Computed values

When the reaction O-H* + Ru(EtCp)2 → O-Ru(EtCp)* + EtCpH (Ru(EtCp)2 = bis(ethylcyclopentadienyl)ruthenium) at a full inhibitor layer of 1,3-dimethylimidazol-2-ylidene (bound by IMe + H* → C5H9N2*; 0.7 per nm²) on amorphous SiO2 with 4.1 OH per nm² (1.45 nm² cell, gas at 10 Pa) is calculated with transition-state theory on r2SCAN+rVV10 (remark: not checked against measurements; one patch of a glass that a learned potential made; the slab has a lower form; with estimated vibrations), the base-10 logarithm of the product desorption rate constant in s⁻¹ at 250 °C is 0.6 and the log10(forward TOF / s⁻¹) at 250 °C, without the back reaction is -13.7.